Simulation summary

| formula | system | theory | remark | E<sub>TS</sub>(covered) − E<sub>TS</sub>(clean), both relative to the gas phase [eV] |
|---|---|---|---|---|
| dissociation of adsorbed HCOOH to adsorbed HCOO and H on Mo(110) with 2.3 preadsorbed acetylacetonate ligands per nm² | 1.75 nm² cell, acac: acetylacetonate | rev-vdW-DF2 | this method missed its lab check on clean surfaces' barriers; the layer has a lower arrangement that the search missed; the clean surface's cell may differ in width | 0.26 |
| elementary step CH<sub>3</sub>CH(CH<sub>3</sub>)OH* → CH<sub>3</sub>C(CH<sub>3</sub>)OH* + H* over Ru(0001) in the presence of 1.3 adsorbed PhEt molecules per nm² | 1.59 nm² cell, PhEt: ethylbenzene | optB88-vdW//rev-vdW-DF2 | the same calculation in rev-vdW-DF2 missed its lab check on clean surfaces' barriers; the clean surface's cell may differ in width | 0.03 |
| the reaction Rh(acac)(cod)* → Rh(cyclo[CH2CH2CHCHCH2CHCHCH])(acac)* + H* on Rh(211) precovered with 1.1 acac per nm² | 1.78 nm² cell, acac: acetylacetonate, cod: 1,5-cyclooctadiene | RPBE//rev-vdW-DF2 | the clean surface was searched harder than the layer | 0.62 |
| the reaction MoH2Cp2* → MoH2(cyclo[CCHCHCHCH])(Cp)* + H* on Si-terminated tetragonal MoSi2(112) precovered with 3.0 (Cp) per nm² | 1.65 nm² cell | r2SCAN+rVV10//rev-vdW-DF2 | the same calculation in rev-vdW-DF2 missed its lab check on clean surfaces' barriers; the search may have missed a lower arrangement of the layer; it binds differently on the clean surface | 0.32 |